DFT-PBEsol run on La2Y2PSbBi2 (space group P2/m) finished: average DOS within approximately ±0.2 eV of the Fermi level = 0.174 states/eV per atom
MGGAC run on sodium hydrogen selenide (NaHSe) (space group Ama2) (remark: doubtful) finished: hole effective mass (harmonic mean over directions) = 1.587 m_e
DFT-PBEsol run on RbLi2SbBr6 (space group R-3) finished: CBM effective mass = 0.72 m_e
DFT (r2SCAN) run on ScAlPAs (space group P3m1) finished: E_form = -0.8 eV/atom
DFT-PBEsol run on NbTiAl (space group Imma), on the lattice of NbVAl finished: average DOS within approximately ±0.2 eV of the Fermi level = 0.871 states/eV per atom, orientationally averaged unscreened plasma frequency = 3.997 eV, orientationally averaged ρλ figure of merit = 10.54 10⁻¹⁶ Ω m²
HSE06+BSE run on MgZn3O4 (space group Amm2) finished: n(589 nm) with excitonic effects = 2.047
PET-MAD-S 1.6 (machine-learned potential) run on InBN2 (space group P-4m2), -1.5% biaxial strain in the (110) plane finished: V/N = 10 Å³/atom
HLE17 run on Co2HfSi2 (space group I4/mmm), +2% biaxial strain in the (110) plane finished: average DOS within approximately ±0.2 eV of the Fermi level = 0.563 states/eV per atom
DFT-PBEsol run on W3NbC4 (space group Cmm2) finished: compression modulus = 375 GPa
WC run on RbMoSeO6 (space group P312), +3% uniaxial strain along [11-20] finished: average DOS within approximately ±0.2 eV of the Fermi level = 0.201 states/eV per atom
PET-OMat-S (machine-learned potential) run on HfNi6Al (space group P4/mmm) finished: compression modulus = 185 GPa
DFT-PBEsol run on Mo2RhNi (space group Pmmm) finished: E_form = -0.1 eV/atom